formula  space group  case  method  shortest bromine-nitrogen distance [angstrom]  shortest bromine-hafnium distance [angstrom]  Br–vacancy distance (vacancy on the nearest ideal N site) [angstrom]
HfN  Fm-3m  interstitial Br, most stable site, Br takes a site of N and pushes that atom out, Br next to 4 N and 6 Hf, host N displaced off the lattice sites  DFT (r2SCAN)  2.34  2.42  0.37